Calculated properties

Within r2SCAN+rVV10, CaLaNiSi (space group R3m) is found to have an optical reflectivity R at 450 nm of 44 %, an optical reflectivity R at 550 nm of 40 %, an optical reflectivity R at 633 nm of 51 % and an optical reflectivity R at 650 nm of 50 %. ZrV2Ni4As4 (space group Pm) was studied in r2SCAN, where its nearest-neighbour Ni–As distance equals 2.29 Å, its nearest-neighbour V–As distance equals 2.46 Å and its nearest-neighbour Zr–As distance equals 2.69 Å. SmAuIn (space group P-62m) was studied in r2SCAN, where its N(E_F) with SOC equals 0.40 per eV per atom. LaIrC2 (space group Cc) was studied in r2SCAN, where its N(E_F) with SOC equals 0.14 per eV per atom and its binding energy per atom relative to free atoms (SOC included) equals 6.78 eV/atom. Within r2SCAN+rVV10 shifted to the HSE06 gap, Re2OF8 (space group C2/m) is found to have a long-wavelength index of refraction of 2.89, an optical permittivity ε_opt of 8.33, a long-wavelength birefringence of 2.358, an optical anisotropy Δn (589 nm) of 0.553, an absorption threshold for vertical transitions at α = 1 μm⁻¹ of 1.02 eV and a computed offset of the absorption onset above the band gap of 0.00 eV. Within r2SCAN+rVV10, NaAlI4 (space group Pnma) is found to have a mean Bader basin volume V_Bader of Na of 11.0 Å3, a mean Bader basin volume V_Bader of Al of 6.7 Å3 and a mean Bader basin volume V_Bader of I of 54.1 Å3. NbCrGe (space group Pnma) was studied in r2SCAN, where its average net Bader charge per Nb atom equals 0.92 e, its average net Bader charge per Cr atom equals 0.44 e and its average net Bader charge per Ge atom equals -1.36 e. Ba2BN2Cl (space group I4132) was studied in r2SCAN, where its n(Ba 5p) per atom summed over filled states equals 6.0, its centroid of the occupied Ba 5p PDOS (E_VBM = 0) equals -11.86 eV, its n(B 2p) per atom summed over filled states equals 1.6, its centroid of the occupied B 2p PDOS (E_VBM = 0) equals -2.71 eV, its n(N 2p) per atom summed over filled states equals 4.5 and its centroid of the occupied N 2p PDOS (E_VBM = 0) equals -1.93 eV.